crystal	space group	case	method	remark	result
HfZrO4	Pc	F on O's site next to N on O's site, polar orthorhombic phase, Hf and Zr in alternate (001) planes, charge -2, on the O site with 2 Zr at 2.04 to 2.16 Å and 1 Hf at 2.13 Å and the O site with 2 Hf at 2.12 to 2.24 Å and 2 Zr at 2.15 to 2.26 Å, atom: N with 2 Zr at 2.12 to 2.13 Å, 2 Hf at 2.12 to 2.16 Å and 3 O at 2.59 to 2.69 Å, part of the defect	HSE06 ΔSCF on r²SCAN geometries	such values missed their lab check	core-level N 1s binding-energy shift (relative to N on O's site at charge -1) -0.05 eV
wurtzite ZnO with S on 2.08% of the anion sites	-	stress-free, Zn48O47S cell	DFT (LDA)	the same calculation in r2SCAN+rVV10 missed its lab check	optical permittivity perpendicular to c 5.10; optical permittivity along c 5.17
a-In–Ga–Zn–O with cation ratio In:Ga:Zn = 2:3:1	-	O atom (bonded to 3 In and 1 Zn; 2.85 Å from the defect) at an O vacancy holding one H (charge -1; as H on metal; the missing O was bonded to 1 In and 2 Ga; nearest metals Ga at 2.0 Å, In at 2.1 Å, Ga at 2.2 Å, Ga at 2.6 Å and Ga at 3.4 Å)	HSE06 on r²SCAN geometries	such values missed their lab check; a learned potential made the glass; it may ionize in a larger cell; metals trap two of the electrons, and in HSE06 such forms are almost never as stable as charge +1	quadrupole coupling C_Q of ¹⁷O -1.19 MHz
bare RuAl(110)	-	O atom (bonded to H and C, and to Ru of the surface) of intact adsorbed CF3COOH, coverage 1.00 per nm²	PBEsol ΔSCF on r²SCAN+rVV10 geometries	not checked against measurements	core-level O 1s binding-energy shift (relative to O bonded to H and C in gaseous CF3COOH, after adding the adsorbate-free surface's work function) -3.06 eV
the gas-phase dissociation AlHCl2⁺ → AlHCl + Cl⁺	-	-	ωB97M-V//ωB97X-D3(BJ)	not checked against measurements	dissociation energy at 0 K 6.97 eV
gas-phase reaction Ga(acac)3 → Ga(acac)2 + acac	-	acac: acetylacetonato	r²SCAN-D4//PBE0-D3(BJ)	not checked against measurements; the program warned about an electronic state	bond dissociation enthalpy at 298 K 370.9 kJ/mol
I_Si defect 4.9 Å beneath the Ni/Si-terminated (111) surface of NiSi	-	crystal axes b, a, c in order of increasing length	RPBE on rescaled rev-vdW-DF2 geometries	the same calculation in rev-vdW-DF2 missed its lab check on pure metals	substitution energy (I taken from gaseous HI minus ½ H2, Si returned to solid Si) 3.89 eV
CdCl2-type CoCl2	R-3m	-	RPBE//rev-vdW-DF2	not checked against measurements; open d shells are described poorly without a U	harmonic free energy of formation at 200 °C (from solid Co and Cl2 gas at 1 bar) -0.297 eV/atom; harmonic free energy of formation at 300 °C (from solid Co and Cl2 gas at 1 bar) -0.248 eV/atom; harmonic free energy of formation at 400 °C (from solid Co and Cl2 gas at 1 bar) -0.199 eV/atom
bare bixbyite In2O3(111)	-	Cl atom (bonded to 2 In of the surface) of the adsorbed product of the step HfCl4 → HfCl3* + Cl*, coverage 0.56 per nm²	r²SCAN on r²SCAN+rVV10 geometries	the product may have lower forms	Bader charge of Cl (ground state) -0.64 e; Bader charge of Cl (with the core hole, counting its charge) 0.04 e; adsorbate's gain of Bader electrons with the core hole (which overstates the charge transfer) 0.27
cubic copper	Fm-3m	Ti-N pair (Ti on Cu's site and interstitial N), supercell of 108 sites, pair distance 4.09 Å, 1 shared host neighbour, N with 6 neighbouring Cu	PBEsol on rescaled r²SCAN geometries	not checked against measurements; may not be converged with the k-mesh	binding energy (positive if they attract) 0.009 eV
monolayer ZrSe2 on a polar monolayer of α-In2Se3-type Ga2Se3	-	1×1 on 1×1 cells, the polar layer strained to fit, the polar layer's dipole towards ZrSe2, which lies on its fourfold side	HSE06 on r²SCAN+rVV10 geometries	not checked against measurements	valence band maximum relative to the vacuum above (at 0.29 of the way from Γ to M) -5.374 eV; share of the valence band maximum on layer 1 from the bottom 100 %; share of the valence band maximum on layer 2 from the bottom 0.00 %; conduction band minimum relative to the vacuum above (at M) -5.016 eV; share of the conduction band minimum on layer 1 from the bottom 1 %; share of the conduction band minimum on layer 2 from the bottom 99 %
H* on Ru(0001) with 6.9 pre-adsorbed Cl* per nm²	-	lateral cell area: 1.02 nm²	rev-vdW-DF2	this method missed its lab check on clean surfaces	formation energy (against H2(g)) -0.29 eV; change in adsorption energy from the clean surface (positive if weaker) 0.32 eV
perovskite-phase BaTiO3	-	pseudomorphic (111) layer on SrRuO3, R3m symmetry	r²SCAN+rVV10	not checked against measurements	effective coordination number of Ti 5.5; largest displacement of Ti from its ideal site 0.14 Å; largest displacement of O from its ideal site 0.01 Å
a-Ta2O5 (4.7 OH/nm²)	-	reaction [C4H9S]* + Ru(tmm)(CO)3 → [C4H9S]Ru(tmm)(CO)2* + CO (Ru(tmm)(CO)3 = tricarbonyl(trimethylenemethane)ruthenium) at a full inhibitor layer of butanethiol (bound by BuSH + OH* → C4H9S* + H2O; 3.1 per nm²), less one molecule per cell,, at a gas pressure of 10 Pa, in a 1.27 nm² simulation cell	transition-state theory on r²SCAN+rVV10	not checked against measurements; an unconfirmed saddle; one patch of a glass that a learned potential made; the slab has a lower form; with estimated vibrations	log10 of the net rate per site in s⁻¹, ignoring competing reactions (150 °C) -14.3; log10 of the net rate per site in s⁻¹, ignoring competing reactions (250 °C) -11.8; log10 of the net rate per site in s⁻¹, ignoring competing reactions (350 °C) -10.1
HCN(ads) → CN(ads) + H(ads) on CoSi(100) with mixed Co/Si termination	-	-	harmonic transition-state theory on r²SCAN+rVV10//rev-vdW-DF2	the same calculation in rev-vdW-DF2 missed its lab check on barriers; the slab's lower magnetic state isn't used	log10 of the forward rate constant in s⁻¹ (200 °C) 7.8; log10 of the forward rate constant in s⁻¹ (300 °C) 8.8; log10 of the forward rate constant in s⁻¹ (400 °C) 9.4; log10 of the backward rate constant in s⁻¹ (300 °C, per site at unit coverages) 8.8; log10 of the reaction probability per collision from the gas (300 °C) 0.0
gaseous InBrI	-	name: bromoiodoindium	binary-encounter-Bethe (BEB) theory on Hartree-Fock orbitals with an ωB97M-V threshold	not checked against measurements	total electron-impact ionization cross section at 10 eV 0.224 Å²; total electron-impact ionization cross section at 12 eV 1.27 Å²; total electron-impact ionization cross section at 15 eV 3.79 Å²; total electron-impact ionization cross section at 20 eV 7.17 Å²; total electron-impact ionization cross section at 30 eV 10.7 Å²; total electron-impact ionization cross section at 50 eV 13.0 Å²